The complex formed by Fe at the Ga position and In at the Ga position in wurtzite GaN (P63mc) (charge +1, spin 2, about Cs symmetry, nucleus: Fe with 4 N at 1.89 to 1.94 Å, part of the defect and with the most spin) was studied in r2SCAN on HSE06 geometries (remark: transition-metal guests' couplings missed their lab check; the orbital term is left out, and may be large), where its isotropic ⁵⁷Fe hyperfine coupling a equals -10.5 MHz and its axial ⁵⁷Fe hyperfine coupling b (A∥ = a + 2b) equals 1.17 MHz.